First-principles data

1. anatase TiO<sub>2</sub>:Al,Cl (1 Al replacing Ti, 1 Cl replacing O, 8-formula-unit cell), lowest arrangement found, stress-free, space group P1: HSE06 on r²SCAN+rVV10 geometries (remark: not checked against measurements) computed band gap 3.69 eV
2. interstitial C at the coincidence interface of NiAl(110) with bcc Ta(110), one solute atom per 0.70 nm², matched at 2:3 surface cells, rotated by 0°, Ta strained by 0.1% and 0.1%: r²SCAN (remark: not checked against measurements; an idealized interface, with no sites tried inside the Ta; the conductor would break within itself first) free-surface segregation energy from an interstitial site in bulk NiAl (negative if bound) (solute on the NiAl fracture surface) -2.13 eV
3. gaseous SiFI2, name: fluorodiiodosilyl radical: PBE0-D3(BJ)//ωB97X-D3(BJ) (remark: not checked against measurements) vertical ionization energy 8.54 eV, vertical electron affinity 2.08 eV, adiabatic electron affinity 2.99 eV, anion vertical detachment energy 3.51 eV
4. diamond cubic Si (Fd-3m), In on Si's site next to interstitial O, charge 0, spin 1/2, about Cs symmetry, nucleus: In with 4 Si at 2.51 to 2.65 Å, part of the defect, 2.65 Å from the atom with the most spin: DD-PBE0 on HSE06 geometries (remark: the isotropic part lacks core polarization) isotropic ¹¹⁵In hyperfine coupling a -131 MHz, axial ¹¹⁵In hyperfine coupling b (A∥ = a + 2b) 83.8 MHz
5. germanium dangling bond back-bonded to three germanium atoms near the interface of GeO<sub>2</sub> with Ge(001), 1.5 Å into the Ge from interface 2, total charge 0, reaction: Ge-H → bare Ge + H in a nearby bond: RPBE (remark: one path at one site in one model; may include a change elsewhere in the stack; more than one step, with one saddle converged; not checked against measurements) forward barrier 1.34 eV
6. HfO<sub>2</sub> glass, reaction Hf-O + CH3OH → Hf-OCH3 + H-O of one molecule with one Hf-O bond, at one 2.17 Å bond picked as typical, with the attacked Hf bonded to 7 O, and the leaving O to 4 Hf at angles of 101°, 106° and 130° to the bond: rev-vdW-DF2 on r²SCAN+rVV10 geometries (remark: barely checked against measurements; a learned potential made the glass; probably about 0.2 eV too low, to judge by coupled cluster on molecules; the search is unsure in glasses with a metal; the attacked bond doesn't fully break; a higher saddle may lie on the way) transition-state energy (relative to the free gas and the empty glass) 3.53 eV
7. the reaction CH2C(CH)NH2* → CH2C(C)NH2* + H* on Mo/N-terminated β-Mo2N(001): harmonic transition-state theory on RPBE//rev-vdW-DF2 (remark: the program warned about an electronic state) log10 of the forward rate constant in s⁻¹ (200 °C) 10.2, log10 of the forward rate constant in s⁻¹ (300 °C) 10.7, log10 of the forward rate constant in s⁻¹ (400 °C) 11.1, log10 of the backward rate constant in s⁻¹ (300 °C, per site at unit coverages) 9.2
8. PH3 adsorbed on bare amorphous InGaZnO4, coverage 0.86 per nm², intact: r²SCAN+rVV10 (remark: one small patch, and a learned potential made the glass) shortest bond from adsorbate P to surface Zn 2.38 Å, largest change in P-H bond length on adsorption -0.017 Å
9. single Au atom on suspended pristine single-layer h-BN, 2% biaxial tension applied: r²SCAN+rVV10 (remark: not checked against measurements) barrier to pass through the sheet from where it lands 8.00 eV
10. neutral C atom interacting with a neutral Mn atom in vacuum, lowest electronic state found, head-on collision, by centre-of-mass energy: scalar-relativistic CCSD(T) (remark: not checked against measurements) distance of closest approach (at 1 eV) 1.251 Å, distance of closest approach (at 3 eV) 1.188 Å, distance of closest approach (at 10 eV) 1.059 Å, distance of closest approach (at 30 eV) 0.895 Å, distance of closest approach (at 100 eV) 0.700 Å, distance of closest approach (at 300 eV) 0.521 Å
11. romarchite (SnO), Ag in an interstitial position: HSE06 + a hydrogenic model with r²SCAN's band mass (remark: an unsure finite-size correction; a lower state may be missing; less sure for a partly filled d or f shell; this method missed its lab check) transition level above valence band (+1/0) 0.33 eV, transition level below conduction band (+1/0) 0.01 eV
12. Ge(110) surface with all other surface sites capped by H, reaction SiH2Cl* → SiH* + HCl(g) (elimination from an adsorbed fragment; the group's Cl leaves with one of its own H atoms) at two bonded surface atoms (Ge-SiH2Cl and Ge-H), 1.36 nm² cell: rev-vdW-DF2//r²SCAN+rVV10 (remark: not checked against measurements) activation barrier 2.29 eV, reverse barrier (from the adsorbed products) 0.15 eV, overall barrier (largest rise from any state to a later one, desorption included) 2.43 eV
13. a-InGaZnO (In:Ga:Zn = 4:2:3), O atom (bonded to 2 In and 2 Zn; 3.11 Å from the defect) at an O vacancy (charge 0; the missing O was bonded to 3 In and 1 Zn; nearest metals In at 1.7 Å, In at 2.1 Å, Zn at 2.4 Å, In at 2.7 Å and Zn at 3.1 Å): r²SCAN (remark: such values missed their lab check; a learned potential made the glass; it may ionize in a larger cell) quadrupole coupling C_Q of ¹⁷O 2.34 MHz, field-gradient asymmetry η 0.09
14. a-InGaZnO (In:Ga:Zn = 2:2:1), O atom (bonded to 2 In, 1 Ga and 1 Zn at 1.92 to 2.28 Å), defect-free, quenched sample 1: r²SCAN (remark: such values missed their lab check; a learned potential made the glass) quadrupole coupling C_Q of ¹⁷O 3.68 MHz, field-gradient asymmetry η 0.36
15. one oxygen atom introduced into the amorphous Al<sub>60</sub>Ti<sub>40</sub> structure, in one cell, at the highest saddle of the easiest endless path, with nearby atoms Al 1.83, Ti 1.91, Ti 1.98, Al 2.00 Å away: r²SCAN (remark: a learned potential made the glass) rough partial volume of O 9.1 Å³, change in the cell's magnetic moment on adding O 0.17 μB, largest displacement of a host atom (one of Ti) 0.29 Å
16. a shorted capacitor of tetragonal (P4mm) BaTiO3 (001) between SrO-ended SrRuO3(001) electrodes, 21 cation planes thick, ending in TiO2, cubic perovskite SrRuO3 strained to fit the film, abrupt single-domain model: PBEsol on r²SCAN+rVV10 geometries (remark: the same calculation in r2SCAN+rVV10 missed its lab check; a band edge may be pinned at the Fermi level; includes any change in the interface's bonding) change in the electron barrier on polarization switching (pointing away from the electrode minus toward it) 0.77 eV